Computed values

Ni2GeO6 (C2/m, no. 12) / r²SCAN+rVV10 / mean distance from Ni to its 6 nearest neighbours: 1.863 Å